According to G₀W₀@r2SCAN (with r2SCAN's spin-orbit coupling added), Tl2PdSe2 (No. 36) has a computed Eg^dir (G0W0+SOC) of 0.88 eV and a computed energy of the minimum direct gap above Eg in G₀W₀ with SO coupling of 0.56 eV.
According to G₀W₀@r2SCAN (with r2SCAN's spin-orbit coupling added), elpasolite Cs2NaLaCl6 (Fm-3m) has a computed Eg^dir (G0W0+SOC) of 8.24 eV and a computed energy of the minimum direct gap above Eg in G₀W₀ with SO coupling of 0.00 eV.
At the G₀W₀@r2SCAN (with r2SCAN's spin-orbit coupling added) level, Cs2TlAlF6 (No. 225) shows a computed Eg^dir (G0W0+SOC) of 8.63 eV and a computed energy of the minimum direct gap above Eg in G₀W₀ with SO coupling of 0.39 eV.
According to G₀W₀@r2SCAN (with r2SCAN's spin-orbit coupling added), RbLu2ScO5 (P-6m2) has a computed Eg^dir (G0W0+SOC) of 5.73 eV and a computed energy of the minimum direct gap above Eg in G₀W₀ with SO coupling of 0.27 eV.
According to G₀W₀@r2SCAN (with r2SCAN's spin-orbit coupling added), Li2SeBr6 (No. 148) has a computed Eg^dir (G0W0+SOC) of 3.86 eV and a computed energy of the minimum direct gap above Eg in G₀W₀ with SO coupling of 0.10 eV.
According to G₀W₀@r2SCAN (with r2SCAN's spin-orbit coupling added), Ba2LaBiO6 (R-3) has a computed Eg^dir (G0W0+SOC) of 4.65 eV and a computed energy of the minimum direct gap above Eg in G₀W₀ with SO coupling of 0.45 eV.
According to G₀W₀@r2SCAN (with r2SCAN's spin-orbit coupling added), NaTaN2 (R-3m) has a computed Eg^dir (G0W0+SOC) of 2.88 eV and a computed energy of the minimum direct gap above Eg in G₀W₀ with SO coupling of 0.64 eV.
At the G₀W₀@r2SCAN (with r2SCAN's spin-orbit coupling added) level, scheelite-type potassium metaperiodate shows a computed Eg^dir (G0W0+SOC) of 5.85 eV and a computed energy of the minimum direct gap above Eg in G₀W₀ with SO coupling of 0.00 eV.
According to G₀W₀@r2SCAN (with r2SCAN's spin-orbit coupling added), CsLuMgO3 (No. 63) has a computed Eg^dir (G0W0+SOC) of 5.82 eV and a computed energy of the minimum direct gap above Eg in G₀W₀ with SO coupling of 0.00 eV.
At the G₀W₀@r2SCAN (with r2SCAN's spin-orbit coupling added) level, Rb2IBr (No. 166) shows a computed Eg^dir (G0W0+SOC) of 6.26 eV and a computed energy of the minimum direct gap above Eg in G₀W₀ with SO coupling of 0.00 eV.
According to G₀W₀@r2SCAN (with r2SCAN's spin-orbit coupling added), NaLaHf2O6 (No. 146) has a computed Eg^dir (G0W0+SOC) of 6.47 eV and a computed energy of the minimum direct gap above Eg in G₀W₀ with SO coupling of 0.03 eV.
At the G₀W₀@r2SCAN (with r2SCAN's spin-orbit coupling added) level, TlWF7 (No. 143) shows a computed Eg^dir (G0W0+SOC) of 7.07 eV and a computed energy of the minimum direct gap above Eg in G₀W₀ with SO coupling of 0.04 eV.
At the G₀W₀@r2SCAN (with r2SCAN's spin-orbit coupling added) level, Hg2BrCl (I4mm) shows a computed Eg^dir (G0W0+SOC) of 4.28 eV and a computed energy of the minimum direct gap above Eg in G₀W₀ with SO coupling of 0.68 eV.
At the G₀W₀@r2SCAN (with r2SCAN's spin-orbit coupling added) level, LiBa2(HF2)F4 (No. 38) shows a computed Eg^dir (G0W0+SOC) of 10.43 eV and a computed energy of the minimum direct gap above Eg in G₀W₀ with SO coupling of 0.00 eV.
According to G₀W₀@r2SCAN (with r2SCAN's spin-orbit coupling added), TlCd2Se3 (No. 1) has a computed Eg^dir (G0W0+SOC) of 2.10 eV and a computed energy of the minimum direct gap above Eg in G₀W₀ with SO coupling of 0.07 eV.
At the G₀W₀@r2SCAN (with r2SCAN's spin-orbit coupling added) level, scheelite lutetium orthoniobate shows a computed Eg^dir (G0W0+SOC) of 5.82 eV and a computed energy of the minimum direct gap above Eg in G₀W₀ with SO coupling of 0.08 eV.
According to G₀W₀@r2SCAN (with r2SCAN's spin-orbit coupling added), Cs2HgF4 (No. 139) has a computed Eg^dir (G0W0+SOC) of 6.39 eV and a computed energy of the minimum direct gap above Eg in G₀W₀ with SO coupling of 1.60 eV.
At the G₀W₀@r2SCAN (with r2SCAN's spin-orbit coupling added) level, Rb3Hg2F7 (No. 139) shows a computed Eg^dir (G0W0+SOC) of 5.71 eV and a computed energy of the minimum direct gap above Eg in G₀W₀ with SO coupling of 1.69 eV.
At the G₀W₀@r2SCAN (with r2SCAN's spin-orbit coupling added) level, lutetium oxide chloride (No. 166) shows a computed Eg^dir (G0W0+SOC) of 7.04 eV and a computed energy of the minimum direct gap above Eg in G₀W₀ with SO coupling of 0.14 eV.
According to G₀W₀@r2SCAN (with r2SCAN's spin-orbit coupling added), MgHgO2 (No. 194) has a computed Eg^dir (G0W0+SOC) of 3.82 eV and a computed energy of the minimum direct gap above Eg in G₀W₀ with SO coupling of 0.31 eV.
According to G₀W₀@r2SCAN (with r2SCAN's spin-orbit coupling added), rhombohedral double perovskite Ba2BiTaO6 has a computed Eg^dir (G0W0+SOC) of 3.35 eV and a computed energy of the minimum direct gap above Eg in G₀W₀ with SO coupling of 0.04 eV.
According to G₀W₀@r2SCAN (with r2SCAN's spin-orbit coupling added), lead bromide chloride (No. 62) has a computed Eg^dir (G0W0+SOC) of 4.60 eV and a computed energy of the minimum direct gap above Eg in G₀W₀ with SO coupling of 0.20 eV.
According to G₀W₀@r2SCAN (with r2SCAN's spin-orbit coupling added), rhombohedral caesium lead fluoride has a computed Eg^dir (G0W0+SOC) of 5.17 eV and a computed energy of the minimum direct gap above Eg in G₀W₀ with SO coupling of 0.02 eV.
According to G₀W₀@r2SCAN (with r2SCAN's spin-orbit coupling added), Ca3GaAs3 (No. 62) has a computed Eg^dir (G0W0+SOC) of 1.26 eV and a computed energy of the minimum direct gap above Eg in G₀W₀ with SO coupling of 0.00 eV.